DFT (PBEsol) run on In2SbSe [P4/mmm] finished: G-modulus = 29 GPa, tensile modulus = 76 GPa
DFT (r2SCAN) run on monoclinic Ag2CdSiSe2S2 [Pc, No. 7] finished: G-modulus = 15 GPa, tensile modulus = 42 GPa